Computed values

## wurtzite AlN, defect pair of a Mg-on-Al substitution and an Y-on-Al substitution, charge 0, spin 1/2, about Cs symmetry, nucleus: Al with 4 N at 1.85 to 1.88 Å, 1.87 Å from the atom with the most spin, mean of 2 alike
hybrid DFT (HSE06) results
²⁷Al CQ: -5.21 MHz
electric field gradient asymmetry parameter: 0.89
site spin magnetisation (Voronoi-cell integration): -0.004 electrons
s-orbital spin population in the atom's PAW sphere: -0.003 electrons
p contribution to the site's PAW-sphere spin magnetisation: -0.006 electrons
atomic d spin population ρd (PAW sphere): 0.003 electrons

## α-Al2O3 (R-3c), Mn on Al's site, charge -1, spin 5/2, about C3 symmetry, nucleus: Al with 6 O at 1.81 to 1.98 Å, 3.63 Å from the atom with the most spin, mean of 3 alike
hybrid DFT (HSE06) results
²⁷Al CQ: -4.16 MHz
electric field gradient asymmetry parameter: 0.63
site spin magnetisation (Voronoi-cell integration): 0.002 electrons
s-orbital spin population in the atom's PAW sphere: 0.001 electrons
p contribution to the site's PAW-sphere spin magnetisation: 0.001 electrons
atomic d spin population ρd (PAW sphere): 0.001 electrons